| Formula | System | Method | Remark | ¹⁷O QCC (C_Q) [MHz] | Asymmetry parameter η of the electric field gradient tensor |
|---|---|---|---|---|---|
| underdense amorphous InGaZnO$_4$ of density 5.53 g/cm³ | O atom (bonded to 2 Ga and 2 Zn; to 2 Ga and 3 Zn without the defect; 3.51 Å from the defect) at interstitial H (charge -1; as a hydroxyl; nearest metals Zn at 2.4 Å, Zn at 2.4 Å, Ga at 2.5 Å, In at 2.9 Å and Ga at 2.9 Å) | DFT (r2SCAN) | such values missed their lab check; a learned potential made the glass; metals trap two of the electrons, and in HSE06 such forms are almost never as stable as charge +1; includes a lasting rearrangement of the glass | 1.04 | 0.57 |